Task: estimate the rSCAN result for Sb6Se2Te7 (C2/m).
Answer: mean electron effective mass 0.13 electron masses

Q: What does vdW-DF give for Sr2HfSnO6 (I4/m) (-1% uniaxial strain along [110]) (remark: doubtful)?
A: The hole mass (harmonic mean over directions) is 2.241 m_e.

Task: estimate the DFT-r2SCAN result for BSb (P-6m2) (remark: doubtful: it includes the strain energy of another functional's geometry).
Answer: formation energy 0.81 eV per atom

Task: estimate the DFT-PBEsol result for Hg4SSe2Te (Cm).
Answer: volume 28.7 Å³ per atom

Task: estimate the DFT-PBEsol result for Mg4PbSi (R3m).
Answer: density 3.957 g/cm³, mean distance to the nearest neighbour 2.816 Å, lattice constant a 4.648 Å, lattice constant c 22.38 Å and mean distance from the Mg site to its first shell of neighbours 3.041 Å

Q: What does DFT-PBEsol give for ZrHf2NbN4 (Cmmm)?
A: The density of states within about 0.2 eV of the Fermi level is 0.369 states/eV per atom.

Q: What does DFT-HSE06 give for Cd5HgS3Te3 (P3m1)?
A: The calculated smallest direct gap is 0.437 eV.

Task: estimate the DFT (LDA) result for LaYLu2O6 (P-3m1).
Answer: calculated band gap 3.02 eV

Q: What does DFT-PBEsol give for RuMo2Si6 (P-3m1)?
A: The volume is 15.2 Å³ per atom.

Task: estimate the DFT (LDA) result for Li4NCl (R-3m).
Answer: mean electronic relative permittivity 4.079

Task: estimate the GFN1-xTB (tight binding) result for ordered Si0.5Sn0.5 (I-4m2) (at 3 GPa).
Answer: volume 18.4 Å³ per atom

Task: estimate the PBE+D3(BJ) result for CdGa2SnO6 (P-3m1) (+2% biaxial strain in the (0001) plane).
Answer: volume 12.3 Å³ per atom